DFT results

crystal & space group & functional & largest longitudinal e [C/m²] & largest longitudinal d [pC/N] & largest shear d [pC/N] & size of hydrostatic d [pC/N] & largest longitudinal g [mV m/N] & largest thickness coupling k2 [%] \\
\hline
LaBi$_3$Ti$_3$O$_{12}$ & Pc & r²SCAN & 6.36 & 41.1 & 80.2 & 38.1 & 37.9 & 22.8 \\